Simulation summary

[r2SCAN ΔSCF on r2SCAN+rVV10 geometries] AlN(0001) surface with three F atoms per four surface Al atoms, surface Al atom (bonded to 3 N and F; 1.8 Å below the adsorbate-free surface's top heavy atom) beside intact adsorbed HCl, coverage 1.00 per nm² (remark: its lab check passed, but had no case like this; the slab has an unscreened polarization field; the slab's own field lowers the top's lines by roughly 0.55 eV against the substrate's; at best metastable, as a reacted form is lower; a bond of the surface opens): core-level Al 2p3/2 binding-energy shift (relative to the substrate's own line) = 1.10 eV, initial-state part of the Al 2p3/2 shift (relative to the substrate's own line) = 0.83 eV
[PBEsol ΔSCF on r2SCAN+rVV10 geometries] hydroxylated α-Al2O3 (0001) facet with bridge-bonded OH at a surface concentration of 15.3/nm², Al atom (bonded to 3 N, and to O of the surface) of intact adsorbed Al(NMe2)3, coverage 0.73 per nm² (remark: not checked against measurements): core-level Al 2p3/2 binding-energy shift (relative to Al bonded to 3 N in gaseous Al(NMe2)3) = -1.29 eV